First-principles data

PBEsol predicts that the Σ13 (111) twist grain boundary in diamond-cubic Si (remark: from thin grains and few k-points, so it can be tenths of an eV off) has a theoretical gap energy E_g of 0.78 eV.
collision-limit rate theory on ωB97M-V//ωB97X-D3(BJ) predicts that the vapor-phase conversion of MoO2Br2 and AlCl3 into MoO2BrCl and AlBrCl2 by exchange of ligands (remark: not checked against measurements; no saddle was found, and the real rate may be far lower) has an upper bound on log₁₀(k_∞/k_coll) at 100 °C of -0.3, an upper bound on log₁₀(k_∞/k_coll) at 200 °C of -0.2, an upper bound on log₁₀(k_∞/k_coll) at 300 °C of -0.2 and an upper bound on log₁₀(k_∞/k_coll) at 400 °C of -0.2.
r2SCAN predicts that a Ga atom (bonded to 4 O; 3.23 Å from the defect) at an O vacancy holding two H (charge 0; as two H on metals; the missing O was bonded to 4 Ga; nearest metals Ga at 1.8 Å, Ga at 2.1 Å, Ga at 2.2 Å, Ga at 2.3 Å and Ga at 3.2 Å) in amorphous Ga2O3 (remark: not checked against measurements; a learned potential made the glass; with the core hole its sign may differ) has an initial-state Ga 1s core-level shift (CLS) from the mean Ga binding energy in the defect-free film of 0.15 eV and an initial-state contribution to the Ga 1s binding energy shift, referenced to the same atom with no defect present of 0.08 eV.
PBEsol + Boltzmann transport with a constant mean free path gives orthorhombic In2Mg5 (Ibam) (crystal structure from r2SCAN, cell edges c, a, b in order of increasing length) (remark: the same calculation in r2SCAN missed its lab check) an ordinary Hall coefficient R_0 at 295 K in a weak field parallel to a (negative for electron-like carriers) of -1.51 ×10⁻¹⁰ m³/C, an ordinary low-field Hall coefficient R_H for B ∥ b at 295 K (negative for electrons) of -0.390 ×10⁻¹⁰ m³/C, an ordinary Hall resistivity per unit field ρ_H/B at 295 K for weak B along c (negative for electron-like conduction) of 0.253 ×10⁻¹⁰ m³/C and an ordinary Hall effect (OHE) coefficient averaged over orientations at 295 K (weak field, negative for electrons) of -0.549 ×10⁻¹⁰ m³/C.
r²SCAN+rVV10 predicts that Pt(MeCp)Me3 adsorbed on fluorinated α-Al2O3(0001), with 15.3 bridging F per nm² (coverage 0.73 per nm², intact) has a net Bader charge of the adsorbate of 0.03 e and an adsorption-induced vacuum level shift of -0.02 eV.
r²SCAN+rVV10 predicts that a freestanding Hf0.5Zr0.5O2 membrane with (111) faces and 8 cation layers, derived from the polar oIII polymorph (Pca2_1) (P ∥ c, alternating Hf/Zr planes, unpassivated) (remark: not checked against measurements) has a relative polar displacement (film center/bulk, along P_bulk) of 76 %, a size of the in-plane polar shift between the cation and anion sublattices in the middle of the film of 0.223 angstrom and a cation off-centering with respect to the anion sublattice in the middle of the film, toward the positive face of 0.059 angstrom.
r²SCAN+SOC + Boltzmann transport with a constant relaxation time predicts that BaRhGe3 (I4mm) (r2SCAN structure) (remark: the same calculation in r2SCAN missed its lab check on Hall coefficients for a constant mean free path; a component's sign depends on the scattering that is assumed) has an ordinary Hall coefficient R_0 at 295 K in a weak field parallel to a (negative for electron-like carriers) of 2.52 ×10⁻¹⁰ m³/C, an ordinary Hall resistivity per unit field ρ_H/B at 295 K for weak B along c (negative for electron-like conduction) of 3.17 ×10⁻¹⁰ m³/C and an ordinary Hall effect (OHE) coefficient averaged over orientations at 295 K (weak field, negative for electrons) of 2.73 ×10⁻¹⁰ m³/C.
ωB97M-V//ωB97X-D3(BJ) predicts that gaseous Ge(OH)⁻ (anion of: hydroxogermanium) has a ground-state 2S + 1 value of 3.
r²SCAN+rVV10 gives perovskite BaTiO3 with 4 Ca for Ba in 8 formula units (one quasi-random cell, stress-free, space group Pmm2, pseudocubic axes a ≤ b ≤ c) (remark: not checked against measurements; the perovskite cell's tilts and polarity may come from its cation order; includes local shifts around the defects) a mean polar off-centring of titanium along the a axis of 0.000 angstrom, an average polar displacement of Ti along b of 0.000 angstrom and a mean Ti polar displacement ⟨u_c⟩ of 0.225 angstrom.
DD-RSH-CAM gives fluorine replacing tellurium (F_{Te}) in rhombohedral Bi2Te3 (substitutional site 3a, coordination number 6 with Bi ligands, mean bond length at the site 3.27 Å) a minimum F–Bi interatomic distance in charge state +1 of 2.50 angstrom, a F displacement from the ideal lattice site, charge state +1 of 1.24 angstrom, a minimum F–Bi interatomic distance in charge state -1 of 2.53 angstrom and a F displacement from the ideal lattice site, charge state -1 of 1.36 angstrom.
transition-state theory on ωB97M-V//r²SCAN+rVV10 predicts that the reaction Ru(chd)(CO)3 → Ru(chd)(CO)2* + CO (Ru(chd)(CO)3 = tricarbonyl(1,3-cyclohexadiene)ruthenium) at a full inhibitor layer of butylphosphonic acid (bound by BuPO3H2 + OH* → PC4H10O3* + H2O; 3.4 per nm²), less one molecule per cell, on a-SiO2 (4.1 OH/nm²) (surface cell area 1.45 nm², p = 10 Pa) (remark: not checked against measurements; from a constrained structure, not a true saddle; one patch of a glass that a learned potential made; the slab has a lower form; with estimated vibrations) has a lg(k/s⁻¹) for the reaction starting from the adsorbed state, 250 °C of -4.2.
r²SCAN ΔSCF gives an O atom (of a hydroxyl; neighbours Zn at 2.05 Å (which has 5 O), In at 2.22 Å (6 O), In at 2.25 Å (6 O); H at 0.967 Å; 0.97 Å from the defect) at interstitial H (charge +1; as a hydroxyl; nearest metals Zn at 2.6 Å, In at 2.7 Å, In at 2.8 Å, Ga at 3.2 Å and Ga at 3.2 Å) in a-InGaZnO4 at a low density of 5.53 g/cm³ (remark: a learned potential made the glass; includes a lasting rearrangement of the glass; without the cell's charged background, about 0.2 eV higher per unit of positive charge) an O 1s chemical shift in binding energy, referenced to the average of all O sites in the defect-free film of 1.38 eV.
RPBE on r²SCAN+rVV10 geometries predicts that one yttrium atom on an unsupported, defect-free monolayer of 1T-PtSe2 (remark: the same calculation in r2SCAN+rVV10 missed its lab check) has a binding energy at the most stable site, relative to the free atom (positive = bound) of 5.26 eV.
r²SCAN+rVV10 + harmonic transition-state theory on rescaled r²SCAN geometries and vibrations gives diffusion of interstitial chlorine in tetragonal Al3Ti (I4/mmm) (along the fastest axis, parallel to the (001) plane, HCl and H2 partial pressures of 1 bar each, dilute-solution approximation, compound formation neglected) (remark: not checked against measurements) a log10 P (permeability in atoms/m/s, T = 100 °C) of -48.0, a log10 P (permeability in atoms/m/s, T = 400 °C) of -19.0 and a log10 P (permeability in atoms/m/s, T = 800 °C) of -5.5.
LDA + Kubo-Greenwood on PBEsol geometries predicts that a-Rh35Al65 (simulated melt quench, clamped nuclei) (remark: the same calculation in r2SCAN missed its lab check on glasses; a learned potential made the glass) has a residual resistivity ρ_0 of 204 micro-ohm cm.
rev-vdW-DF2//r²SCAN+rVV10 gives ZnEt2 adsorbed on bare Ge(100), with buckled dimers (p(2×2)) (associative (non-dissociative) adsorption at 0.78 nm⁻²) (remark: the same calculation in r2SCAN+rVV10 missed its lab check; at best metastable, as a reacted form is lower in r2SCAN+rVV10) an adsorption energy, negative when adsorption is favourable of -0.75 eV.
PBEsol (partly with r²SCAN force constants) + T-matrix and Boltzmann transport gives a nitrogen interstitial (N_{i}) in cubic diamond (C) (N_defect = 1e20 cm^-3, charge state +1, free-carrier scattering omitted) (remark: the same calculation in r2SCAN missed its lab check on dopants that give free carriers; from a small supercell, whose images affect the defect strongly; the force constants are rough) a lattice thermal conductivity at 300 K with defect scattering from force-constant changes only (defect mass neglected) of 732 W/mK.
r²SCAN+rVV10 predicts that a shorted capacitor of polar (Pca21) Hf0.5Zr0.5O2 (001) between Ti-ended TiN(111) electrodes (6 cation planes thick, ordered alloy, rock-salt TiN strained to fit the film, abrupt single-domain model, polarization counted from cubic fluorite) (remark: not checked against measurements; the film became distorted at an interface) has a mean bulk cation–anion polar displacement along the out-of-plane direction of 0.29 angstrom.
r²SCAN+rVV10//rev-vdW-DF2 predicts that NHNH adsorbed on the Mo(321) surface (remark: the same calculation in rev-vdW-DF2 missed its lab check on binding energies) has a ΔG of adsorption at 200 °C and a pressure of 10 Pa, harmonic adsorbate model of -2.58 eV, a ΔG of adsorption at 300 °C and a pressure of 10 Pa, harmonic adsorbate model of -2.32 eV and a ΔG of adsorption at 400 °C and a pressure of 10 Pa, harmonic adsorbate model of -2.06 eV.
ωB97M-V/SMD//B3LYP-D4 gives aqueous-phase Si–Si bond scission by water (aided by NH3) in the Si(SiH3)(OH)2-SiH3 cluster model of Si (extra explicit waters: 3, etchant: 1 M, mechanism: associative) (remark: this method missed its lab check) a Gibbs energy of activation at 25 °C taken as the largest increase from the reactants or any preceding minimum of 51.8 kJ mol⁻¹, a log₁₀(k_TST/s⁻¹) per bond (25 °C, [etchant] = 1 M) of 3.7 and a log10 of the dilute-limit bimolecular TST rate constant per bond in M⁻¹ s⁻¹ at 25 °C of 3.7.
B2GP-PLYP-D3(BJ)//ωB97X-D3(BJ) predicts that the gas-phase dissociative electron attachment e⁻ + Ni(EtCp)(OH) → Ni(EtCp)⁻ + OH (remark: not checked against measurements; a ground state's spin is unsure) has a minimum energy thermochemically required for the reaction at 0 K of 2.88 eV.
RPBE ΔSCF on r²SCAN+rVV10 geometries predicts that an F atom (bonded to Mo, and to 2 Ti of the surface) of intact adsorbed MoF6 on clean C54-TiSi2(001) (adsorbate coverage of 0.64 per nm²) (remark: not checked against measurements; the thin slab distorts; the surface is metastable, as it has a lower form; partly dissociated, with a bond stretched by over 18%; at best metastable, as a reacted form is lower; a bond of the surface opens) has a F 1s binding energy shift relative to F bonded to Mo in gas-phase MoF6 (work function of the adsorbate-free surface added) of -4.05 eV.
r2SCAN predicts that a Zn atom (bonded to 4 O; 3.66 Å from the defect) at an O vacancy (charge +2; the missing O was bonded to 3 In and 1 Zn; nearest metals Zn at 1.9 Å, In at 1.9 Å, In at 2.6 Å, In at 2.9 Å and In at 3.0 Å) in non-crystalline In–Ga–Zn oxide with [In]:[Ga]:[Zn] = 3:1:2 (remark: such values missed their lab check; a learned potential made the glass) has a C_Q(⁶⁷Zn) of -26.1 MHz and an EFG asymmetry parameter η of 0.43.
ωB97X-D3(BJ) predicts that gaseous SnCl(NMe2) (name: chloro(dimethylamido)tin) has a Sn–Cl interatomic distance of 2.377 angstrom, a Sn–N interatomic distance of 2.006 angstrom and a Cl–Sn–N interatomic angle of 97 deg.